Simulation summary

Compound, Case, Method, Remark, E − 0.25 E(perovskite BaTiO3) − 0.75 E(perovskite YAlO3) [meV per formula unit]
perovskite BaTiO3 with 6 Y for Ba and 6 Al for Ti in 8 formula units, "one quasi-random cell, stress-free", HSE06 on r2SCAN+rVV10 geometries, not checked against measurements, 334.0